First-principles data

monoclinic Bi2Po3 (C2/m) | HSE06 (remark: without spin-orbit coupling) | calculated energy gap 0.5 eV
monoclinic LiBeAl3Si33C36 (Cm) | r2SCANh | calculated energy gap 2.9 eV
stannite Ag2CdGeSe4 | PBEsol | calculated energy gap 0.0 eV
tetragonal KBaTaNb4O9 (P4mm) | r2SCAN | calculated energy gap 0.0 eV